- double perovskite La2MgGeO6, (01-15) facet: DFT-r2SCAN surface energy 1.43 J/m²